Simulation summary

At the r2SCAN+rVV10 level, the Fe2Co2Ni (110) surface in I4mm, No. 107 (6.9 Å slab) (remark: doubtful: it includes the strain energy of another functional's geometry) shows an E_surf of 2.74 J/m².
According to HSE06 hybrid DFT, the (100) surface of KNaGdTaO5 in P4/nmm (5.6 Å film) (remark: doubtful: it includes the strain energy of another functional's geometry) has an E_surf of 0.76 J/m².
At the r2SCAN+SOC level, a lead atom occupying a hafnium lattice site in Hf3Zn3N in Fd-3m, No. 227 (1 out of 12) shows a N(E) within ~0.4 eV of E_F of 0.529 states/eV per atom.
At the DFT-LDA level, a neutral nitrogen monovacancy (site 1 of 5) in InGa5N5As in Cm, No. 8 (36-atom simulation cell) shows a N(E) within ~0.4 eV of E_F of 0.112 states/eV per atom.